Calculated properties

low-density a-InGaZnO4 model with ρ = 5.53 g·cm⁻³, In atom (with a share of the trapped electrons; neighbours O at 2.10, 2.11, 2.48 and 2.49 Å; H at 1.95 Å; nearest metal In at 2.77 Å; 1.43 Å from the defect) at an O vacancy holding one H (charge -1; as H on metal; the missing O was bonded to 2 In and 1 Ga; nearest metals In at 1.4 Å, In at 2.1 Å, Ga at 2.7 Å, Ga at 3.2 Å and Zn at 3.2 Å) by LAK on r²SCAN geometries (remark: such values missed their lab check, which had only other elements; a learned potential made the glass; it may ionize in a larger cell; metals trap two of the electrons, and in HSE06 such forms are almost never as stable as charge +1) => quadrupole coupling C_Q of ¹¹⁵In -295 MHz, field-gradient asymmetry η 0.53
interstitial C at the coincidence interface of Al3Sc(111) with two sheets of graphene, 0.87 nm² per solute atom, 3:16 coincidence of surface unit cells, 30° in-plane rotation, strain in graphene of 1.8% and 1.8% by rev-vdW-DF2 (remark: not checked against measurements; an idealized interface, with no sites tried inside the graphene) => segregation energy from an interstitial site in bulk Al3Sc (negative if bound) (most stable site) -0.61 eV
SiO2 [P3121], α-quartz structure, in uniaxial strain normal to (0001), lateral lattice held by r2SCAN meta-GGA (remark: past the peak, where the crystal may have given way) => strain energy (at 43.5% tensile strain) 1110.2 meV/atom
monoclinic HfO2 [P21/c, #14], C–H defect pair (C_O–H_i), lowest formation energy configuration for each q by HSE06 hybrid DFT (remark: not checked against measurements) => relaxation volume (charge +1, Fermi level at the valence band top) 2.2 Å³, relaxation volume (charge +1, Fermi level at the conduction band bottom) 2.3 Å³, slope of the formation energy with tensile biaxial strain in the (001) plane (charge +1, Fermi level at the valence band top) -104 meV/%, slope of the formation energy with tensile strain under uniaxial stress along [100] (charge +1, Fermi level at the valence band top) -3 meV/%
rearranged bare β-Si3N4(0001) after 3-for-1 replacement of nitrogen by fluorine (2.7 N replaced per nm²), surface unit cell of 1.50 nm² by r²SCAN+rVV10 (remark: a rebuilt layer, which a real surface needn't reach; this coverage is unstable against its neighbours, or a lower structure was missed) => highest occupied level of the slab's upper half (relative to vacuum) -7.42 eV, lowest unoccupied level of the slab's upper half (relative to vacuum) -2.42 eV
third transition state in the aqueous cleavage of the Si-O bond of SiH(OSiH3)2-OSiH3 (a cluster model of hydrogen silsesquioxane) by water, 3 further explicit waters, in pure water, associative path; at this point: Si-O breaks and H transfer by B3LYP-D4/C-PCM => Si-O distance (bond to the leaving group) 1.899 Å, magnitude of the imaginary frequency 539 cm-1
bare tungsten(110), HfCl4 adsorbed on a full inhibitor layer of butyltrihydroxysilane (bound by Si(nBu)(OH)3 → SiC4H11O3* + ½ H2; 5.4 per nm²), less one molecule per cell,, 1.48 nm² surface unit cell by r²SCAN+rVV10 (remark: not checked against measurements; the reference layer relaxed to a lower form) => molecular adsorption energy (negative if bound) -0.40 eV
Hf [P63/mmc, #194], Y solute atom at an Hf lattice site near the I2 SF on (0001) by r2SCAN meta-GGA (remark: not checked against measurements) => segregation energy (on the site nearest the fault plane, negative if bound) 0.050 eV
the reaction RhCl(PF3)2* + B* → Rh(PF3)2* + BCl* on Rh(211) by rev-vdW-DF2 (remark: this method missed its lab check; a bond is so stretched that an adsorbate may be little more than its pieces; the barrier may be far too high, as the path may not begin at the reactant's lowest pose; the path may not begin at the reactant's pose) => activation barrier from the separately adsorbed reactants 1.43 eV
one Cd atom on a free-standing 1H-WSe2 monolayer with a top-bottom Se vacancy pair at the closest possible separation by r²SCAN+rVV10 (remark: this method missed its lab check) => binding energy (at its deepest site, against the free atom, positive if bound) 0.36 eV, energy relative to the free atom (at the transition state for passing through) 2.41 eV, energy relative to bulk Cd (at its deepest site) 0.97 eV, energy relative to bulk Cd (at the transition state for passing through) 3.74 eV, energy relative to an adatom on the pristine sheet (at its deepest site) -0.13 eV, energy relative to an adatom on the pristine sheet (at the transition state for passing through) 2.63 eV
clean (0001)-oriented α-Al2O3 surface, surface Al atom (bonded to 3 O, and to O of the adsorbate; 0.2 Å above the adsorbate-free surface's top heavy atom) beside intact adsorbed N2O, coverage = 0.73/nm2 by r²SCAN ΔSCF on r²SCAN+rVV10 geometries (remark: its calibration, in a metal, may not carry over) => core-level Al 2p3/2 binding energy (from the vacuum level of the adsorbate-free surface, calibrated to one measured line) 78.96 eV
TiI2 adsorbed on Si/Ti-terminated Ti5Si3(0001) by r²SCAN+rVV10//rev-vdW-DF2 (remark: the same calculation in rev-vdW-DF2 missed its lab check; run without spin, with rev-vdW-DF2's change with spin added; some starts fell apart, so it may be short-lived) => formation energy (against Ti(s), HI(g) and H2(g)) -5.21 eV
bare Ru(0001) as against amorphous TiO2 with 4.1 × 10¹⁴ OH/cm², initial uptake of tricarbonyl(trimethylenemethane)ruthenium after the inhibitor butanal (100 Pa; a layer with a one-molecule gap in each cell wherever it stays), gas-phase precursor at a pressure of 10 Pa by transition-state theory on rev-vdW-DF2//r²SCAN+rVV10 (no better than guessing on published processes) (remark: this method missed its lab check on sticking probabilities; first steps on ideal surfaces, not a film's selectivity; one patch of a glass that a learned potential made; the limits are for a further step that takes 1 s or no time; this approach missed its lab check on selectivity; uptake on Ru(0001) is rough; uptake on TiO2 is rough) => lower limit of log10 of the uptake rate on Ru(0001) over that on TiO2 (350 °C) 4.2, upper limit of log10 of the uptake rate on Ru(0001) over that on TiO2 (350 °C) 6.7
CCH2CH2C* → 2 CH2C* on Ir(111) by RPBE//rev-vdW-DF2 (remark: not checked against measurements) => reaction energy (each species adsorbed separately) 0.15 eV
zinc blende Al0.67Sc0.33N with Ga on 8.33% of the cation sites, stress-free, one quasi-random Al28Sc16Ga4N48 cell by DFT-LDA (remark: not checked against measurements) => energy relative to the wurtzite phase 94.6 meV per formula unit
bare Ru(0001), ordered monolayer of the phosphonic acid C6H7O3P (R-PO(OH)2 → RPO3* + H2, R = phenyl) by r²SCAN+rVV10 on rev-vdW-DF2 geometries (remark: not checked against measurements; a small difference, which magnifies errors) => reaction energy per added molecule (on going from 3.17 to 3.97 per nm², negative if favourable) -3.4 eV, reaction energy per added molecule (on going from 3.97 to 4.54 per nm², negative if favourable) -2.2 eV
gas-phase dissociation pyrrolidine → NC4H8 + H by CCSD(T)//ωB97X-D3(BJ) (remark: not checked against measurements) => bond dissociation energy at 0 K 3.87 eV
clean NiAl(110) surface, Si atom (bonded to H and 3 N) of intact adsorbed SiH(NMe2)3, coverage = 1.08/nm2 by r²SCAN on r²SCAN+rVV10 geometries (remark: at best metastable, as a reacted form is lower; the hole is probably overscreened in this small cell) => Bader charge of Si (with the core hole, counting its charge) 2.52 e, adsorbate's gain of Bader electrons with the core hole (which overstates the charge transfer) 0.47
gas-phase ion-pair formation e⁻ + GeF4(py) → GeF4⁻ + pyridine⁺ + e⁻, py: pyridine by B2GP-PLYP-D3(BJ)//ωB97X-D3(BJ) (remark: not checked against measurements) => thermochemical threshold energy at 0 K 8.58 eV
adsorbed PF3 on NiSi(111) (mixed Ni/Si termination, 13.0 Si/nm² preadsorbed), 1.54 nm² surface supercell by optB88-vdW//rev-vdW-DF2 (remark: the same calculation in rev-vdW-DF2 missed its lab check on clean surfaces; the search may have missed a lower arrangement of the layer; the clean surface's cell may differ in width) => change in adsorption energy from the clean surface (positive if weaker) 0.46 eV
w-AlN:Cr with Cr at 8.33% of cation sites, zero external stress, random alloy modelled by one Al44Cr4N48 SQS by HSE06 hybrid DFT (remark: the same calculation in r2SCAN+rVV10 missed its lab check) => electromechanical coupling kt² 10.3 %
amorphous In-Ga-Zn oxide (In:Ga:Zn = 1:2:1), O atom (neighbours Ga at 1.86 Å (which has 3 O), Ga at 1.95 Å (4 O), In at 2.16 Å (5 O); 1.93 Å from the defect) at an O vacancy holding one H (charge 0; as H on metal; the missing O was bonded to 1 In, 1 Ga and 1 Zn; nearest metals In at 2.0 Å, Zn at 2.1 Å, Ga at 2.5 Å, Ga at 3.2 Å and Zn at 3.5 Å) by HSE06 on r²SCAN geometries (remark: a learned potential made the glass; this form is never the stable one in HSE06) => net s spin on the atom (in its PAW sphere) 0.004 electrons, net p spin on the atom (in its PAW sphere) 0.067 electrons
gas-phase ion-pair formation e⁻ + HfF4(PMe3) → HfF4⁻ + PMe3⁺ + e⁻ by r²SCAN-D4//ωB97X-D3(BJ) (remark: not checked against measurements) => thermochemical threshold energy at 0 K 8.01 eV
bcc-Mo ATGB Σ3 (22-1)/(001) (tilt axis [1-10]) by r2SCAN meta-GGA => shortest Mo-Mo distance 2.48 Å
interstitial iron within the layer of free-standing single-layer 2H-WSe2 by HSE06 hybrid DFT => most stable charge with Fermi level in mid gap 0.00 e, highest stable charge 1 e, lowest stable charge -1 e
the aqueous cleavage of the Si-Cl bond of SiH(SiH3)2-Cl (a cluster model of silicon after a halogen's etch) by HF, 3 further explicit waters, etchant at 1 mol/L, associative path by ωB97M-V/SMD//B3LYP-D4 (remark: this method missed its lab check; the change with temperature is unreliable) => Gibbs energy barrier at 80 °C (largest rise from the reactants or any minimum reached first) 41.9 kJ/mol, log10 of the Eyring rate per bond in s⁻¹ (80 °C, 1 mol/L of etchant) 6.7
interstitial H in amorphous In-Ga-Zn-O with an In:Ga:Zn atomic ratio of 1:1:4 by HSE06 hybrid DFT (remark: a learned potential made the glass; not checked against measurements; the RPA puts such levels lower in energy; some of its traps are shallow in r2SCAN, and may ionise in a larger cell) => standard deviation over samples of the transition level (+1/-1, between each charge's most stable site) 0.28 eV
interstitial zirconium within the layer of free-standing single-layer 1T-ZrS2 by r²SCAN+rVV10 (remark: a further charge may be stable) => most stable charge with Fermi level in mid gap 2 e
Si-I, Al–Au defect pair (Al_Si–Au_Si), total magnetic moment 2 μB for q = 0 and 1 μB for q = -1 by DD-r²SCAN (remark: the spin is unsure; such barriers missed their lab check, and real ones can be far lower) => Marcus capture barrier (electron capture at charge 0) 0.36 eV, Marcus capture barrier (hole capture at charge -1) 0.38 eV
H2S on Si0.5Ge0.5(100) where every dimer has OH on its Si atom and H on its Ge atom, these alternating sides along the row, undissociated, 0.82 molecules/nm² by HSE06-D3//r²SCAN+rVV10 (remark: not checked against measurements; one random arrangement of the alloy) => adsorption energy (negative if bound) -0.49 eV
free-electron attachment to gas-phase Cu(PF3) producing the atomic copper anion and neutral PF3 by r²SCAN-D4//ωB97X-D3(BJ) (remark: not checked against measurements) => thermochemical threshold energy at 0 K -0.56 eV
AlRh [Pm-3m, #221], W on the Al site by r2SCAN meta-GGA => relaxation volume (216-site supercell) 7.1 Å³, distance from the defect atom to the nearest Rh atom 2.59 Å, Bader charge of the W defect atom 0.99 e